Simulation summary

According to r2SCAN+D3(BJ), CdI2-type hafnium diselenide (under biaxial strain of +0.75% in the (0001) plane) has an out-of-plane strain normal to (0001) of -0.329 %.

At the DFT-r2SCAN level, Ga3AlN4 [P3m1] (+2.4% biaxial strain in the (0001) plane) shows an out-of-plane strain normal to (0001) of -1.164 %.

At the DFT-r2SCAN level, hexagonal yttria [P-3m1, trigonal] (under biaxial strain of +2.4% in the (0001) plane) shows an out-of-plane strain normal to (0001) of -2.686 %.

According to DFT-HSE06, AlRbPH [P63mc, hexagonal] (under biaxial strain of +3% in the (0001) plane) has an out-of-plane strain normal to (0001) of -1.789 %.

At the DFT-r2SCAN level, Mg4ZnS3Se2 [R3m] (-0.5% biaxial strain in the (0001) plane) shows an out-of-plane strain normal to (0001) of 0.363 %.

At the DFT-r2SCAN level, NiAs-type SnAu (under biaxial strain of -1.2% in the (0001) plane) shows an out-of-plane strain normal to (0001) of 0.881 %.

At the DFT-r2SCAN level, LiNbO3-type ZnTiO3 [R3c] (-1.5% biaxial strain in the (0001) plane) shows an out-of-plane strain normal to (0001) of 1.403 %.

According to DFT-r2SCAN, ordered Sn0.25Si0.75 [P3m1, trigonal] (under biaxial strain of +1.5% in the (0001) plane) has an out-of-plane strain normal to (0001) of -0.440 %.

According to DFT-r2SCAN, Al2GaN3 [P63mc, hexagonal] (under biaxial strain of +0.5% in the (0001) plane) has an out-of-plane strain normal to (0001) of -0.254 %.

At the DFT-PBEsol level, BiScBa2O6 [R-3, rhombohedral] (under biaxial strain of +2% in the (0001) plane) shows an out-of-plane strain normal to (0001) of -1.312 %.

At the DFT-r2SCAN level, ZrSiC2 [P3m1, trigonal] (under biaxial strain of +1.2% in the (0001) plane) shows an out-of-plane strain normal to (0001) of -1.239 %.

At the DFT-r2SCAN level, LaY2NC2 [P-3m1] (+2% biaxial strain in the (0001) plane) shows an out-of-plane strain normal to (0001) of -1.334 %.

At the r2SCAN+D3(BJ) level, Pt3HfS8 [P-3m1, trigonal] (under biaxial strain of +3% in the (0001) plane) shows an out-of-plane strain normal to (0001) of -4.040 %.

At the DFT-r2SCAN level, scandium oxysulfide [P-3m1, trigonal] (under biaxial strain of +1.5% in the (0001) plane) shows an out-of-plane strain normal to (0001) of -1.135 %.

At the DFT-r2SCAN level, MgRh5 [P-62m] (+2% biaxial strain in the (0001) plane) shows an out-of-plane strain normal to (0001) of -1.375 %.

According to HSE06+D3, PtHfSSe3 [P3m1, trigonal] (under biaxial strain of +3% in the (0001) plane) has an out-of-plane strain normal to (0001) of -2.773 %.

According to DFT-HSE06, Cd4SSeTe2 [R3m] (-1% biaxial strain in the (0001) plane) has an out-of-plane strain normal to (0001) of 0.800 %.

At the DFT-r2SCAN level, Al2In4AsSb5 [P3m1, trigonal] (under biaxial strain of -1% in the (0001) plane) shows an out-of-plane strain normal to (0001) of 0.567 %.

At the DFT-r2SCAN level, Cd2HfSnO6 [R3] (-3% biaxial strain in the (0001) plane) shows an out-of-plane strain normal to (0001) of 3.535 %.

According to DFT-HSE06, ordered Cd0.5Zn0.5S0.5Se0.5 [P3m1, trigonal] (under biaxial strain of -1.6% in the (0001) plane) has an out-of-plane strain normal to (0001) of 1.151 %.

At the DFT-HSE06 level, BiNa2KBr6 [R3, rhombohedral] (under biaxial strain of +1.6% in the (0001) plane) shows an out-of-plane strain normal to (0001) of -1.627 %.

At the DFT-HSE06 level, TiMgN2 [R-3m, rhombohedral] (under biaxial strain of +2% in the (0001) plane) shows an out-of-plane strain normal to (0001) of -0.659 %.

According to DFT-HSE06, RhLiNa2H6 [P-3m1, trigonal] (under biaxial strain of +1.6% in the (0001) plane) has an out-of-plane strain normal to (0001) of 0.194 %.

According to DFT-r2SCAN, AlAuS2 [R-3m, rhombohedral] (under biaxial strain of +1% in the (0001) plane) has an out-of-plane strain normal to (0001) of -0.294 %.